Simulation summary

| Compound | Symmetry | Method | Heat of formation [eV/atom] |
|---|---|---|---|
| NiGa2S4 | I-4 | DFT-r2SCAN | -0.68 |